DFT results

Q: What does r2SCAN meta-GGA give for MoAl7 (space group P2/m)?
A: The volume is 16 Å³ per atom.

Q: What does GGA-PBEsol give for CsLiMgO2 (space group C2/m)?
A: The formation energy is -1.9 eV per atom.